Simulation summary

## triclinic AmGaBa2Se5 in P-1
r²SCAN+rVV10 results
electrons per atom (filled shells, Am 5f): 6.4
band centre from the Fermi level (filled shells, Am 5f): -1.01 eV
electrons per atom (filled shells, Se 4p): 4.8
band centre from the Fermi level (filled shells, Se 4p): -2.20 eV

## KSrYWO6 in F-43m
r2SCAN results
electrons per atom (filled shells, O 2p): 5.0
band centre from the valence band top (filled shells, O 2p): -2.04 eV

## C3H6N8O3 in P21/c
r²SCAN+rVV10 results
electrons per atom (filled shells, C 2p): 2.1
band centre from the valence band top (filled shells, C 2p): -5.76 eV
electrons per atom (filled shells, H 1s): 0.4
band centre from the valence band top (filled shells, H 1s): -7.91 eV
electrons per atom (filled shells, O 2p): 4.3
band centre from the valence band top (filled shells, O 2p): -4.42 eV

## tetragonal Ga3Pt4TaY2 in P-4m2
r2SCAN results
electrons per atom (filled shells, Ga 4s): 1.2
band centre from the Fermi level (filled shells, Ga 4s): -7.29 eV
electrons per atom (filled shells, Ga 4p): 2.4
band centre from the Fermi level (filled shells, Ga 4p): -3.50 eV

## triclinic Sn2Ni in P-1
r2SCAN results
electrons per atom (filled shells, Ni 3d): 8.9
band centre from the Fermi level (filled shells, Ni 3d): -2.09 eV
electrons per atom (filled shells, Sn 5s): 1.6
band centre from the Fermi level (filled shells, Sn 5s): -7.16 eV
electrons per atom (filled shells, Sn 5p): 2.5
band centre from the Fermi level (filled shells, Sn 5p): -3.55 eV

## MnCo2Zn2 in R-3m
r2SCAN results
electrons per atom (filled shells, Mn 3d): 5.8
band centre from the Fermi level (filled shells, Mn 3d): -2.34 eV
electrons per atom (filled shells, Co 3d): 8.0
band centre from the Fermi level (filled shells, Co 3d): -2.01 eV
electrons per atom (filled shells, Zn 3d): 10
band centre from the Fermi level (filled shells, Zn 3d): -7.42 eV

## trigonal AgRhRb2H6 in P-3m1
r2SCAN results
electrons per atom (filled shells, H 1s): 1.3
band centre from the valence band top (filled shells, H 1s): -2.79 eV

## CaAg5Sn2 in Immm
r2SCAN results
electrons per atom (filled shells, Ag 4d): 9.8
band centre from the Fermi level (filled shells, Ag 4d): -4.95 eV
electrons per atom (filled shells, Sn 5s): 1.6
band centre from the Fermi level (filled shells, Sn 5s): -7.59 eV
electrons per atom (filled shells, Sn 5p): 3.4
band centre from the Fermi level (filled shells, Sn 5p): -2.63 eV

## tetragonal AuLaBa in I4mm
r2SCAN results
electrons per atom (filled shells, Ba 5p): 5.9
band centre from the Fermi level (filled shells, Ba 5p): -14.36 eV
electrons per atom (filled shells, La 5d): 2.4
band centre from the Fermi level (filled shells, La 5d): -1.63 eV
electrons per atom (filled shells, La 4f): 0.1
band centre from the Fermi level (filled shells, La 4f): -2.08 eV

## C16H8F4N2 in C2/c
r²SCAN+rVV10 results
electrons per atom (filled shells, F 2p): 5.2
band centre from the valence band top (filled shells, F 2p): -6.09 eV

## orthorhombic K3B3O4(OH)4·2H2O in Cmc2_1
r2SCAN results
electrons per atom (filled shells, K 3p): 6.0
band centre from the valence band top (filled shells, K 3p): -11.41 eV
electrons per atom (filled shells, H 1s): 0.4
band centre from the valence band top (filled shells, H 1s): -6.40 eV
electrons per atom (filled shells, B 2p): 1.1
band centre from the valence band top (filled shells, B 2p): -4.87 eV

## rhombohedral LiRbB2Br8 in R-3
r²SCAN+rVV10 results
electrons per atom (filled shells, Rb 4p): 6.0
band centre from the valence band top (filled shells, Rb 4p): -9.16 eV
electrons per atom (filled shells, B 2p): 2.2
electrons per atom (filled shells, Br 4p): 5.3
band centre from the valence band top (filled shells, Br 4p): -1.63 eV

## monoclinic AgYCaSe3 in C2/m
r2SCAN results
electrons per atom (filled shells, Ag 4d): 9.8
band centre from the valence band top (filled shells, Ag 4d): -3.90 eV
electrons per atom (filled shells, Y 4d): 1.8
electrons per atom (filled shells, Se 4p): 5.0
band centre from the valence band top (filled shells, Se 4p): -2.71 eV

## tetragonal AlNi14V in P4/mmm
r2SCAN results
electrons per atom (filled shells, V 3d): 3.9
band centre from the Fermi level (filled shells, V 3d): -2.70 eV
electrons per atom (filled shells, Ni 3d): 8.8
band centre from the Fermi level (filled shells, Ni 3d): -2.30 eV
electrons per atom (filled shells, Al 3p): 2.6
band centre from the Fermi level (filled shells, Al 3p): -4.47 eV

## orthorhombic Al5Fe2La in Immm
r2SCAN results
electrons per atom (filled shells, Al 3p): 2.2
band centre from the Fermi level (filled shells, Al 3p): -3.33 eV

## tetragonal Ga2Y2Sr in P4/mbm
r2SCAN results
electrons per atom (filled shells, Y 4d): 2.0
band centre from the Fermi level (filled shells, Y 4d): -1.39 eV
electrons per atom (filled shells, Ga 4s): 1.2
band centre from the Fermi level (filled shells, Ga 4s): -6.00 eV
electrons per atom (filled shells, Ga 4p): 2.6
band centre from the Fermi level (filled shells, Ga 4p): -1.49 eV

## tetragonal AuAgLaGe2 in I-4m2
r2SCAN results
electrons per atom (filled shells, La 5d): 2.1
band centre from the Fermi level (filled shells, La 5d): -2.63 eV
electrons per atom (filled shells, La 4f): 0.2
band centre from the Fermi level (filled shells, La 4f): -1.83 eV
electrons per atom (filled shells, Ag 4d): 9.7
band centre from the Fermi level (filled shells, Ag 4d): -5.33 eV

## Nb2As in Pnma
r2SCAN results
electrons per atom (filled shells, Nb 4d): 4.4
band centre from the Fermi level (filled shells, Nb 4d): -2.80 eV
electrons per atom (filled shells, As 4s): 1.4
band centre from the Fermi level (filled shells, As 4s): -12.77 eV
electrons per atom (filled shells, As 4p): 3.5
band centre from the Fermi level (filled shells, As 4p): -5.08 eV

## triclinic C13H10N2O4 in P-1
r²SCAN+rVV10 results
electrons per atom (filled shells, C 2p): 2.8
band centre from the valence band top (filled shells, C 2p): -4.29 eV
electrons per atom (filled shells, H 1s): 0.7
band centre from the valence band top (filled shells, H 1s): -5.14 eV
electrons per atom (filled shells, O 2p): 4.4
band centre from the valence band top (filled shells, O 2p): -3.28 eV

## orthorhombic In4Pt2Y5 in Pbam
r2SCAN results
electrons per atom (filled shells, In 5p): 2.3
band centre from the Fermi level (filled shells, In 5p): -2.22 eV

## Ca2LuTaO6 in P21/c
r2SCAN results
electrons per atom (filled shells, Lu 5d): 1.3
band centre from the valence band top (filled shells, Lu 5d): -2.56 eV
electrons per atom (filled shells, Lu 4f): 14
band centre from the valence band top (filled shells, Lu 4f): -1.26 eV
electrons per atom (filled shells, Ta 5d): 2.4
band centre from the valence band top (filled shells, Ta 5d): -3.45 eV

## CdPdTeO6 in P-31c
r2SCAN results
electrons per atom (filled shells, Cd 4d): 9.9
band centre from the valence band top (filled shells, Cd 4d): -6.25 eV
electrons per atom (filled shells, Pd 4d): 7.8
band centre from the valence band top (filled shells, Pd 4d): -3.59 eV
electrons per atom (filled shells, Te 5s): 0.7
band centre from the valence band top (filled shells, Te 5s): -9.59 eV

## tetragonal Au2Pd5La in I4/mmm
r2SCAN results
electrons per atom (filled shells, La 5d): 2.1
band centre from the Fermi level (filled shells, La 5d): -2.86 eV
electrons per atom (filled shells, La 4f): 0.3
band centre from the Fermi level (filled shells, La 4f): -2.14 eV
electrons per atom (filled shells, Pd 4d): 9.4
band centre from the Fermi level (filled shells, Pd 4d): -2.33 eV

## orthorhombic U2CeS5 in Pna2_1
r2SCAN results
electrons per atom (filled shells, S 3p): 4.5
band centre from the valence band top (filled shells, S 3p): -3.52 eV

## tetragonal Sn5MnCo4Cu10S20 in I-4
r2SCAN results
electrons per atom (filled shells, Cu 3d): 9.7
band centre from the valence band top (filled shells, Cu 3d): -1.83 eV
electrons per atom (filled shells, Co 3d): 7.5
band centre from the valence band top (filled shells, Co 3d): -2.66 eV
electrons per atom (filled shells, Mn 3d): 5.3
band centre from the valence band top (filled shells, Mn 3d): -3.03 eV

## hexagonal In3CoLa3Ge2 in P-62m
r2SCAN results
electrons per atom (filled shells, In 5s): 1.1
band centre from the Fermi level (filled shells, In 5s): -5.76 eV
electrons per atom (filled shells, In 5p): 2.0
band centre from the Fermi level (filled shells, In 5p): -2.79 eV
electrons per atom (filled shells, Ge 4s): 1.3
band centre from the Fermi level (filled shells, Ge 4s): -8.40 eV

## BaPdSi2 in Pmmn
r2SCAN results
electrons per atom (filled shells, Ba 5p): 6.0
band centre from the Fermi level (filled shells, Ba 5p): -13.60 eV
electrons per atom (filled shells, Pd 4d): 9.3
band centre from the Fermi level (filled shells, Pd 4d): -4.13 eV
electrons per atom (filled shells, Si 3p): 3.1
band centre from the Fermi level (filled shells, Si 3p): -3.13 eV

## rhombohedral Cu3Na2RbAs2 in R-3m
r2SCAN results
electrons per atom (filled shells, As 4p): 4.5
band centre from the valence band top (filled shells, As 4p): -2.41 eV

## monoclinic Ga2Au6Y in C2/m
r2SCAN results
electrons per atom (filled shells, Ga 4p): 2.4
band centre from the Fermi level (filled shells, Ga 4p): -4.15 eV

## cubic barium hexafluorohafnate (BaHfF6) in Fm-3m
r2SCAN results
electrons per atom (filled shells, Ba 5p): 5.9
band centre from the valence band top (filled shells, Ba 5p): -7.88 eV
electrons per atom (filled shells, Hf 5d): 1.4
band centre from the valence band top (filled shells, Hf 5d): -1.76 eV
electrons per atom (filled shells, F 2p): 5.7
band centre from the valence band top (filled shells, F 2p): -0.85 eV

## orthorhombic Hf8NiTe6 in Pmmn
r2SCAN results
electrons per atom (filled shells, Te 5p): 4.3
band centre from the Fermi level (filled shells, Te 5p): -3.83 eV

## tetragonal Ga7Ni2Y2Ge in I4mm
r2SCAN results
electrons per atom (filled shells, Ga 4p): 2.1
band centre from the Fermi level (filled shells, Ga 4p): -3.76 eV
electrons per atom (filled shells, Ge 4s): 1.4
band centre from the Fermi level (filled shells, Ge 4s): -8.39 eV
electrons per atom (filled shells, Ge 4p): 2.6
band centre from the Fermi level (filled shells, Ge 4p): -3.08 eV